formula; symmetry; case; functional; result
Sr2PdSn6; P-3m1; neutral Sr vacancy, Sr-rich; DFT (r2SCAN); defect formation energy 2.25 eV
TaTeS; P2/m; -; DFT (r2SCAN); "mass per unit volume 7.69 g/cm3; E_hull (compound itself excluded from the hull) 56 meV atom⁻¹; cohesion energy 5.14 eV atom⁻¹; density of states at the Fermi level 0.43 per eV per atom"